{"formula": "gas-phase dissociative electron attachment e⁻ + NMe2Pr → CH2NMe2⁻ + C2H5", "case": "parent molecule: N,N-dimethylpropylamine", "xc": "r2SCAN-D4//ωB97X-D3(BJ)", "remark": "not checked against measurements", "0 K thermochemical limit for the reaction [eV]": 3.38}
{"formula": "MgO", "sg": "Fm-3m", "case": "Er on Mg's site, charge +1", "xc": "DFT-r2SCAN", "erbium–oxygen distance for the 6 closest oxygen neighbors [Å]": 2.17, "k_stretch(Er–O) for the 6 nearest O atoms [eV/Å²]": 6.4}
{"formula": "an isolated pair of neutral Lu and Tl atoms", "case": "lowest electronic state found, classical scattering by the repulsive part of the potential, by centre-of-mass energy", "xc": "scalar-relativistic CCSD(T)", "remark": "not checked against measurements", "elastic momentum-transfer cross section Qm at 100 eV [Å²]": 5.81, "elastic momentum-transfer cross section Qm at 300 eV [Å²]": 3.76}
{"formula": "H3PO4 attack on an In(OH)2(H2O)-OIn(OH)2(H2O) cluster representing In2O3 with In–O bond rupture in aqueous medium", "case": "3 extra explicit H2O, [etchant] = 1 M, incoming ligand coordinates to the metal first", "xc": "LC-ωPBE-D3(BJ)/SMD//B3LYP-D4", "remark": "this method missed its lab check; the change with temperature is unreliable; the metal has fewer neighbors than in many solids, so may react far more easily than its film; the metal may hold too few waters; ωB97M-V's barriers on metals are below measured ones; forms with a further bridge, which can be much lower, were left out", "per-bond log10 TST rate (rate in s⁻¹) for 1 M etchant at T = 80 °C": 8.2, "per-bond log10 TST rate (rate in s⁻¹) for 1 M etchant at T = 160 °C": 9.0}
{"formula": "underdense amorphous InGaZnO4 of density 5.53 g/cm³", "case": "Zn atom (neighbours O at 1.97, 2.00, 2.02, 2.08 and 2.27 Å; nearest metal Ga at 2.77 Å; 2.77 Å from the defect) at interstitial H (charge 0; as H on metal; nearest metals Zn at 1.8 Å, Zn at 1.8 Å, Zn at 2.8 Å, Ga at 3.1 Å and Ga at 3.1 Å)", "xc": "HSE06 on r2SCAN geometries", "remark": "a learned potential made the glass; the structure isn't a minimum in HSE06; this form is never the stable one in HSE06", "s-orbital spin population in the atom's PAW sphere [electrons]": -0.002, "p contribution to the atom's net spin in its projector augmented-wave (PAW) sphere [electrons]": -0.002, "local d spin magnetization in the PAW sphere [electrons]": 0.001}
{"formula": "gaseous GeFCl", "case": "name: chlorofluorogermylene", "xc": "binary-encounter-Bethe (BEB) theory on Hartree-Fock orbitals with an ωB97M-V threshold", "remark": "not checked against measurements", "electron-impact ionisation rate coefficient for Maxwellian electrons at kT = 2 eV [m³/s]": 1.2e-16, "electron-impact ionisation rate coefficient for Maxwellian electrons at kT = 3 eV [m³/s]": 1.1e-15, "electron-impact ionisation rate coefficient for Maxwellian electrons at kT = 5 eV [m³/s]": 8.4e-15, "electron-impact ionisation rate coefficient for Maxwellian electrons at kT = 10 eV [m³/s]": 4.6e-14}
{"formula": "reaction MoCp(CO)* → Mo(Cp)* + CO* on Mo(321)", "xc": "RPBE//rev-vdW-DF2", "remark": "this method puts whole depositions too far uphill", "reaction energy for separately adsorbed reactants and products [eV]": 0.91}
{"formula": "ScSi", "sg": "Cmcm", "case": "0.2 at.% excess Sc", "xc": "RPBE + dilute-defect thermodynamics", "remark": "the same calculation in r2SCAN missed its lab check on diffusion in compounds; a lower path may exist", "Q_eff ∥ c (300 °C, Si antisite-vacancy pair, formation + migration) [eV]": 10.67}
{"formula": "amorphous In-Ga-Zn-O (In:Ga:Zn = 2:1:3)", "case": "hydroxyl's O at interstitial H (charge +1)", "xc": "HSE06 ΔSCF on r2SCAN geometries", "remark": "a learned potential made the glass; without the cell's charged background, about 0.2 eV higher per unit of positive charge; some sites include a lasting rearrangement of the glass", "O 1s ⟨ΔEb⟩ over 8 sites (zero at the mean O binding energy of the film without defects) [eV]": 1.37, "O 1s BE shift vs. the defect-free film's O mean (lowest of 8 sites) [eV]": 0.89, "shift in O 1s core-electron binding energy (ΔCEBE) from the O average of the film without defects, maximum of 8 sites [eV]": 2.27}
{"formula": "splitting of surface-bound Ru(CH3C(CH)C(CH2)CH3)(CO)3 into surface-bound Ru(CO)3 and CH3C(CH)C(CH2)CH3 on ruthenium(0001)", "xc": "harmonic transition-state theory on rev-vdW-DF2", "remark": "this method missed its lab check on barriers", "decadic logarithm of the forward rate coefficient in s⁻¹ at 200 °C": 11.8, "decadic logarithm of the forward rate coefficient in s⁻¹ at 300 °C": 12.0, "decadic logarithm of the forward rate coefficient in s⁻¹ at 400 °C": 12.1, "log10 of the site-normalized backward rate constant in s⁻¹ at unit coverages, 300 °C": 7.2}
{"formula": "rutile TiO2 supercell (8 formula units) containing 1 interstitial H plus 1 Al substituting for Ti", "case": "lowest-energy arrangement considered, 0% biaxial epitaxial strain, (001) film, SG P1", "xc": "r2SCAN+rVV10", "remark": "not checked against measurements", "⟨Al–X⟩ bond length [Å]": 1.916, "length of the shortest bond to any aluminum atom [Å]": 1.888, "effective CN of Al atoms": 6, "maximum atomic displacement of Al relative to its ideal position [Å]": 0.02, "⟨Ti–X⟩ bond length [Å]": 1.945, "length of the shortest bond to any titanium atom [Å]": 1.828}
{"formula": "gas-phase dissociation Si2 → Si + Si", "case": "parent molecule: disilicon", "xc": "ωB97M-V//ωB97X-D3(BJ)", "remark": "not checked against measurements", "energy required to break the bond at T = 0 K [eV]": 3.33}
{"formula": "acetone adsorbed on bare cubic TaN(100), distorted", "case": "adsorbed without dissociation, 0.65/nm²", "xc": "r2SCAN+rVV10", "remark": "the thin slab distorts; the surface is metastable, as it has a lower form", "deformation energy of the substrate [eV]": 0.94, "adsorbate strain energy (distortion/interaction analysis) [eV]": 3.24, "interaction energy of adsorbate and substrate frozen in their adsorbed geometries [eV]": -6.56, "ΔEc,nl on adsorption (nonlocal dispersion term) [eV]": -0.39}
{"formula": "zinc-blende gallium arsenide", "case": "Si-H pair (Si_Ga–H_i), charge 0, C3v symmetry, local vibrational mode: the highest of 3, mainly a stretch of Si-H", "xc": "PBEsol at r2SCAN's lattice", "harmonic frequency calculated in the 64-atom host supercell with one k-point [1/cm]": 1796}
{"formula": "Nb (niobium)", "sg": "Im-3m, cubic", "case": "freestanding 0.94-nm-thick (110)-oriented thin film, 4-atomic-layer-thick film", "xc": "PBEsol + non-self-consistent spin-orbit coupling on rescaled r2SCAN geometries", "DOS at EF [states/(eV atom)]": 1.23}
{"formula": "monoclinic hafnium oxide", "sg": "P21/c, monoclinic", "case": "substitutional As on the O site, O site, CN = 3 (Hf), d_avg = 2.08 Å, M = 0 μB (q = +5), 1 μB (q = +4), metastable at q = +4", "xc": "DFT-r2SCAN", "remark": "it has rearranged away from the named sites; one charge is never the lowest (negative U)", "mass-weighted atomic displacement between the relaxed +5 and +4 charge states [amu^½ Å]": 6.44, "maximum atomic displacement between charge states +5 and +4 [Å]": 0.49}
{"formula": "H interstitial in amorphous In-Ga-O (In:Ga = 1:1)", "case": "180-atom model no. 7", "xc": "DFT-HSE06", "remark": "a learned potential made the glass; not checked against measurements; the RPA puts such levels lower in energy", "(+1/-1) transition level below the conduction band minimum (most stable site for each charge state, hydride only for charge -1) [eV]": -1.09, "energy separation EC − ET for the +1/-1 transition between the lowest-energy sites of the two charge states [eV]": -0.63}
{"formula": "HfCl4 adsorbed on TiN(111), with a full layer of F in the places of the next N", "case": "coverage 1.08 per nm², intact", "xc": "r2SCAN+rVV10", "remark": "not checked against measurements; an idealized termination; at best metastable, as a reacted form is lower in r2SCAN+rVV10", "adsorption energy E_ads (negative = exothermic) [eV]": -0.44}
{"formula": "gaseous Ta(NtBu)H", "case": "name: (tert-butylimido)hydridotantalum", "xc": "B2GP-PLYP-D3(BJ)//ωB97X-D3(BJ)", "remark": "not checked against measurements; spin-contaminated; lacks the spin-orbit correction", "vertical detachment energy of the anion [eV]": 0.95}
{"formula": "gaseous SbH2Cl", "case": "name: chlorodihydridoantimony", "xc": "ωB97M-V//ωB97X-D3(BJ)", "remark": "not checked against measurements", "vertical ionization energy [eV]": 9.96, "adiabatic ionisation potential (AIP) for forming the rearranged cation [eV]": 9.10, "vertical electron affinity [eV]": 0.04, "adiabatic electron affinity Eea [eV]": 0.95, "vertical detachment energy of the anion [eV]": 1.99}
{"formula": "4H-silicon carbide", "case": "N-vacancy pair (N_C–Vac_Si), 4H polytype, charge -1, spin 1, on the hexagonal site of C and the quasi-cubic site of Si, about Cs symmetry, nucleus: Si with 4 C at 1.84 to 1.90 Å, 1.84 Å from the atom with the most spin, mean of 2 alike", "xc": "DFT-HSE06", "N↑ − N↓ in the atom's Voronoi cell [electrons]": 0.015, "s-orbital spin population in the atom's PAW sphere [electrons]": -0.002, "l = 1 component of the spin population in the atom's PAW sphere [electrons]": -0.004, "d-projected spin magnetization within the atom's PAW sphere [electrons]": 0.011}
{"formula": "the gas-phase reaction Hf(CH3O)(MeCp)2(CH3) → Hf(CH3O)(MeCp)(CH3) + MeCp", "xc": "r2SCAN+rVV10//PBE0-D3(BJ)", "remark": "not checked against measurements", "enthalpy of reaction at 298 K [kJ mol⁻¹]": 374.3}
{"formula": "Sn on S's site in free-standing monolayer 2H-WS2", "xc": "dielectric-dependent range-separated hybrid r2SCAN", "remark": "such values missed their lab check", "transition level ε(+/0) measured from the VBM [eV]": 0.64, "donor ionization energy (+/0) [eV]": 2.29, "(+1/0) charge transition level relative to the vacuum level [eV]": -5.79, "acceptor ionization energy (0/−) [eV]": 1.89, "transition level ε(0/−) measured down from the CBM [eV]": 1.04, "(0/-1) charge transition level relative to the vacuum level [eV]": -4.54}
{"formula": "clean W(110)", "case": "Hf atom (in C6H18HfN3; bonded to 3 N, and to 2 W of the surface) of the adsorbed product of the step Hf(NMe2)4 → Hf(NMe2)3* + NMe2*, 0.88 nm⁻² coverage", "xc": "r2SCAN+rVV10", "remark": "the product may have lower forms", "smallest bond length d(Hf–N) [Å]": 2.05, "max. Hf-N bond distance [Å]": 2.17, "shortest Hf–W bond length to the surface [Å]": 2.82, "longest adsorbate–surface Hf–W bond [Å]": 3.50, "height above the topmost non-hydrogen atom of the adsorbate-free surface [Å]": 2.5}
{"formula": "gas-phase reaction Si(CH3)3(OCH(CH2N(CH3)2)(CH3)) → CH3CHCHN(CH3)CH3 + Si(CH3)3(OH)", "xc": "transition-state theory on ωB97M-V//PBE0-D3(BJ) with Lindemann falloff", "remark": "this method missed its lab check on main-group rates", "log10 of the first-order rate constant in s⁻¹ at 300 °C under 100 Pa of N2": -10.0}
{"formula": "Y,Sc-codoped t-HfO2 (P42/nmc) with 3.12% Y and 3.12% Sc on the cation sublattice and 1.56% of O sites vacant for charge compensation", "case": "fully relaxed Hf30YScO63 supercell, one special quasi-random structure", "xc": "HSE06 on r2SCAN+rVV10 geometries", "remark": "the same calculation in r2SCAN+rVV10 missed its lab check; the tetragonal cell is distorted, and is tetragonal only on average", "energy relative to the polar o-phase (Pca2_1) [meV per formula unit]": 37.1}
{"formula": "wurtzite GaN with Ca on 25% of the cation sites and Ta on 12.5% of the cation sites", "case": "stress-free, one quasi-random Ga30Ca12Ta6N48 cell, single domain", "xc": "DFT-PBEsol", "remark": "not checked against measurements", "C11 [GPa]": 202, "C12 [GPa]": 97, "C13 [GPa]": 86, "C33 [GPa]": 157, "C44 [GPa]": 43}
{"formula": "gas-phase dissociative attachment (e + Ta(OH) → OH + Ta⁻)", "xc": "PBE0-D3(BJ)//ωB97X-D3(BJ)", "remark": "not checked against measurements; an atom's spin-orbit lowering may be too small", "0 K thermochemical limit for the reaction [eV]": 4.56}
{"formula": "the aqueous cleavage of the Ta-O bond of TaO(OH)2-OTaO(OH)2 (a cluster model of Ta2O5) by F⁻", "case": "3 further explicit waters, etchant at 1 mol/L, a path on which the metal first binds the new group", "xc": "PBE0-D3(BJ)/SMD//B3LYP-D4", "remark": "this method missed its lab check; the metal has fewer neighbors than in many solids, so may react far more easily than its film; the metal may hold too few waters; ωB97M-V's barriers on metals are below measured ones; forms with a further bridge, which can be much lower, were left out", "effective activation Gibbs energy at 25 °C (maximum rise above the lowest preceding minimum, reactants included) [kJ mol⁻¹]": 52.4, "per-bond log10 TST rate (rate in s⁻¹) for 1 M etchant at T = 25 °C": 3.6}
{"formula": "zinc-blende Si0.5Ge0.5", "case": "Fe at an interstitial site, an ordered alloy, charge +1, spin 3/2, about C3v symmetry, nucleus: Si with 4 Ge at 2.40 Å, 4.58 Å from the atom with the most spin, mean of 6 alike", "xc": "DFT-HSE06", "N↑ − N↓ in the atom's Voronoi cell [electrons]": 0.004, "l = 1 component of the spin population in the atom's PAW sphere [electrons]": 0.001}
{"formula": "SiO2(101) (α-cristobalite, 4.9 NH2/nm²)", "case": "band of the antisymmetric N-H stretch of weakly hydrogen-bonded NH2 bonded to Si (8 modes per cell), cell area 1.6 nm²", "xc": "r2SCAN+rVV10", "remark": "such values missed their lab check in r2SCAN+rVV10; one of several forms of this termination; rough for a hydrogen-bonded group", "anharmonic wavenumber estimated from a Morse potential [1/cm]": 3440}
{"formula": "intermediate of the gas-phase oxygen transfer Co(CO)3 + N2O → CoO(CO)3 + N2", "case": "doublet, with both the old and the new bonds", "xc": "ωB97M-V//ωB97X-D3(BJ)", "remark": "not checked against measurements; spin-contaminated", "H − H(separated reactants) at 298 K [kJ mol⁻¹]": 24.1}